DFT results

When a surface W atom (bonded to H, O and 10 W; 1.2 Å below the adsorbate-free surface's top heavy atom) beside the adsorbed product of the step H2S → SH* + H* (H2S dissociates at a bond to H) on (110) surface of tungsten with a 2×1 superstructure of oxygen in threefold hollows at half-monolayer coverage (θ = 0.88 nm⁻²) is calculated with r²SCAN ΔSCF on r²SCAN+rVV10 geometries (remark: its lab check passed, but had no case like this; the product may have lower forms), the core-level W 4f7/2 binding energy (from the Fermi level, calibrated to one measured line) is 31.57 eV, the core-level W 4f7/2 binding-energy shift (relative to the substrate's own line) is 0.18 eV, the initial-state part of the W 4f7/2 shift (relative to the substrate's own line) is 0.27 eV and the final-state (screening) part of the W 4f7/2 shift (relative to the substrate's own line) is -0.09 eV. When the reaction SiH3N(CH3)2* → N(CH3)2* + SiH3* on Si-terminated tetragonal MoSi2(112) precovered with 8.1 Cl per nm² (1.24 nm² cell) is calculated with rev-vdW-DF2 (remark: this method missed its lab check on clean surfaces' barriers; the layer has a lower arrangement that the search missed; the surface itself rearranges; the layer rearranges into a higher form than its reference, and a lower one may exist; may include a further rebuilding of the surface), the energy of the transition state relative to the gas-phase reactant is 2.63 eV. When chlorine substituting for oxygen in amorphous indium gallium oxide with In:Ga = 1:1 (at an O position whose bonds measured 1.84 and 1.84 Å to Ga and 2.18 Å to In before the defect was introduced) is calculated with HSE06 (relaxed in HSE06) (remark: a learned potential made the glass; not checked against measurements; one site in one model), the Fermi level, counted upwards from the conduction band minimum, at which the ion takes two electrons and parts into a neutral O vacancy and a distant ion (charge +1) is 0.81 eV. When the reaction O-H* + HfCp(NMe2)3 → O-Hf(C5H5)(NMe2)2* + HNMe2 (first ligand exchange) on OH-functionalized amorphous InGaZnO<sub>4</sub> (6.9 groups/nm²) (1.16 nm² supercell) is calculated with RPBE//r²SCAN+rVV10 (remark: r2SCAN+rVV10 missed its lab check on barriers; a barrierless path may exist; a higher saddle may lie on the way; one patch of a glass that a learned potential made), the activation barrier (from the adsorbed state) is 1.15 eV, the transition-state energy (relative to the separated reactants) is 1.46 eV, the reverse barrier (from the adsorbed products) is 1.17 eV and the overall barrier (largest rise from any state to a later one, desorption included) is 1.46 eV. We ran ωB97M-V//ωB97X-D3(BJ) on the gas-phase protolysis Ir(acac)(cod) + CH3CH(CH3)OH → Ir(CH3CH(CH3)O)(cod) + Hacac (Hacac: acetylacetone (enol), acac: acetylacetonate, cod: 1,5-cyclooctadiene) (remark: this method missed its lab check on transition metals' reaction enthalpies) and found that its reaction enthalpy at 298 K is 137.6 kJ/mol, its Gibbs energy of reaction at 100 °C and 1 bar is 135.2 kJ/mol, its Gibbs energy of reaction at 200 °C and 1 bar is 134.6 kJ/mol, its Gibbs energy of reaction at 300 °C and 1 bar is 134.1 kJ/mol and its Gibbs energy of reaction at 400 °C and 1 bar is 133.5 kJ/mol. We ran DD-r²SCAN on S on O's site next to Zn on Ga's site in beta-Ga2O3 [C2/m] (in its lowest form at each charge) (remark: not checked against measurements) and found that its relaxation volume (charge -1, Fermi level at the valence band top) is 13.1 Å³, its relaxation volume (charge -1, Fermi level at the conduction band bottom) is 6.0 Å³, its slope of the formation energy with tensile biaxial strain in the (001) plane (charge -1, Fermi level at the valence band top) is -188 meV/% and its slope of the formation energy with tensile strain under uniaxial stress along [100] (charge -1, Fermi level at the valence band top) is -20 meV/%. We ran optB86b-vdW on a bilayer of GaSe-type GaInS2 (S-In-Ga-S from the bottom) on SnSe2 midway between AbC AbbA and AbC BccB stacking (bottom-up stacking notation, uppercase anions, strained into a commensurate 1×1 cell) (remark: not checked against measurements; sensitive to the choice of valence shells) and found that its energy relative to AbC AbbA stacking is 18.90 meV per unit cell and its interlayer spacing between the facing atomic planes is 3.141 Å. When a shorted capacitor of polar (Pca21) ZrO2 (111) between Ru(0001) electrodes (6 cation planes thick, hcp Ru strained to fit the film, abrupt single-domain model, polarization counted from cubic fluorite, with 1/2 O removed for each outermost cation at its top interface, at the top electrode) is calculated with RPBE on r²SCAN+rVV10 geometries (remark: the same calculation in r2SCAN+rVV10 missed its lab check; includes any change in the interface's bonding), the change in the electron barrier on polarization switching (pointing away from the electrode minus toward it) is -0.01 eV.